formula  space group  method  atomic volume [Å³ per atom]
ordered Mg₀.₅Cd₀.₅Se  I-42d  DFT (PBEsol)  27